First-principles data

Compound & Symmetry & System & Functional & DOS within ~0.4 eV of E_F [states/eV per atom] \\
\hline
Ag2GeTe3 & Cm & neutral Ag interstitial, 30-atom cell & MS-PBEl & 0.239 \\